Task: estimate the HSE06 result for Mn3WO8 (P2, monoclinic) (remark: not the ground state).
Answer: largest local magnetic moment (spin contribution) 3.783 Bohr magnetons

Q: What does MACE-MPA-0 (machine-learned potential) give for Sn2ZrGe3Se12 (P1)?
A: The volume per atom is 30 Å3/atom.